* Sc₄ZrCu (P4/mmm), neutral nitrogen interstitial defect (Nᵢ), cell size N_atoms = 24: mTASK electronic DOS in a window of about ±0.4 eV centered on the Fermi energy 0.868 states/eV per atom
* Fe₄Pt₅Pd (P4/mmm), substitutional nickel impurity at the iron site (Ni_{Fe}) (site 2 of 2), 12.5% Ni doping: DFT (r2SCAN) electronic DOS in a window of about ±0.4 eV centered on the Fermi energy 0.701 states/eV per atom, spin polarisation in the vicinity of the Fermi level -42.62 %, total spin magnetic moment of the cell 27.44 μB, largest local magnetic moment (spin contribution) 3.419 μB
* Ti₅Co (P6₃/mmc): DFT (PBEsol) electronic DOS in a window of about ±0.4 eV centered on the Fermi energy 1.205 states/eV per atom, G_Hill 53.35 GPa, modulus of elasticity (Hill average) 141.1 GPa, C11 206.2 GPa, C12 81.53 GPa, C13 105.3 GPa
* Sc₂IrAl (Fm3̄m), neutral aluminum-site vacancy (V_{Al}), cell size N_atoms = 32: TASK electronic DOS in a window of about ±0.4 eV centered on the Fermi energy 0.358 states/eV per atom
* Hf₂CoNiSi₂ (R3m), substitutional antimony impurity at the silicon site (Sb_{Si}) (next to 3 Co and 1 Ni), 1 of 8 replaced: hybrid DFT (HSE06) electronic DOS in a window of about ±0.4 eV centered on the Fermi energy 0.211 states/eV per atom, spin polarisation in the vicinity of the Fermi level -23.60 %, total spin magnetic moment of the cell 2.972 μB, largest local magnetic moment (spin contribution) 1.109 μB
* TaAg₄ (I4/m): optB86b-vdW electronic DOS in a window of about ±0.4 eV centered on the Fermi energy 0.718 states/eV per atom
* BaV2P2 (I4/mmm), Cr substituting for V, 1 in 10: DFT (PBEsol) electronic DOS in a window of about ±0.4 eV centered on the Fermi energy 0.659 states/eV per atom
* La₈As₃P₃N (R3̄m): BLYP electronic DOS in a window of about ±0.4 eV centered on the Fermi energy 0.580 states/eV per atom
* Y₃AgGa₁₂ (P4/mmm), neutral silver on the yttrium site (Ag_{Y}) (site 2 of 2), cell size N_atoms = 32: TM electronic DOS in a window of about ±0.4 eV centered on the Fermi energy 0.370 states/eV per atom
* UAsTe (P4/nmm): PBEsol+SOC electronic DOS in a window of about ±0.4 eV centered on the Fermi energy 1.865 states/eV per atom, largest local magnetic moment (spin contribution) 1.715 μB, largest single-atom μ_orb (magnitude) 2.667 μB; vs observed: UAsTe (I4/mmm): ordered moment = 1.29 μB (for U, neutron diffraction)
* MgPdGa (I4mm), neutral Mg vacancy, 27-atom cell: DFT (r2SCAN) electronic DOS in a window of about ±0.4 eV centered on the Fermi energy 0.306 states/eV per atom
* Ag₂CuAl₂ (Imm2): DFT-LDA electronic DOS in a window of about ±0.4 eV centered on the Fermi energy 0.304 states/eV per atom